First-principles data

Formula, Case, Method, Remark, Result
Al/Ir-terminated IrAl(110) with one outermost Al atom replaced by N, N relaxes off the site, RPBE on rescaled rev-vdW-DF2 geometries, "the same calculation in rev-vdW-DF2 missed its lab check on pure metals; metastable, as the impurity lies lower away from the site", "reaction energy of N-for-Al substitution by NH3 gas, with 3/2 H2(g) and solid Al as by-products 4.72 eV; segregation energy E_seg with respect to the same type of site at a depth of 4.4 Å (negative if this site is favoured) -1.61 eV"
"Hf(MeCp)2Me(OMe) adsorbed on Si(100)-(2×1), with one Cl on each dimer atom", "coverage 0.42 per nm², intact", HSE06-D3//r²SCAN+rVV10, "not checked against measurements; at best metastable, as a reacted form is lower in r2SCAN+rVV10", "adsorption energy, negative when adsorption is favourable -0.66 eV"
amorphous Al2O3 with 7.2 F per nm², "reaction Al* + 3 F* + 2 HI(g) → Al vacancy + AlFI2(g) + 2 HF(g) at a top Al atom (originally bonded to 2 O and 2 F), 1.11 nm² cell", rev-vdW-DF2//r²SCAN+rVV10, "r2SCAN+rVV10 missed its lab check on which materials etch; one patch of a glass that a learned potential made; the surface is metastable, as it has a lower form", "overall reaction energy, normalised to the number of atoms removed 3.45 eV"
0.25 ML O(hcp)/Ru(0001)-(2×2), "P atom (in PH2; bonded to 2 H, and to 3 Ru of the surface) of reacted PH3 (split into PH2 (on Ru) and H (on Ru)), coverage 0.99 per nm²", r²SCAN+rVV10, other products may be lower, phosphorus–hydrogen bond length 1.41 Å; shortest adsorbate–surface P–Ru distance 2.28 Å; P-Ru bond length to surface (max) 2.77 Å; height above the topmost non-hydrogen atom of the adsorbate-free surface 0.8 Å